{"formula": "β-N4Si3", "case": "substitutional Pt impurity at the Si site", "xc": "r2SCAN", "distance from the Pt atom to its nearest neighbour, N (charge +2) [Å]": 1.84, "displacement of the Pt atom from the lattice site (charge +2) [Å]": 0.28, "distance from the Pt atom to its nearest neighbour, N (charge +1) [Å]": 1.87, "displacement of the Pt atom from the lattice site (charge +1) [Å]": 0.34, "distance from the Pt atom to its nearest neighbour, N (charge -3) [Å]": 2.02, "displacement of the Pt atom from the lattice site (charge -3) [Å]": 0.57}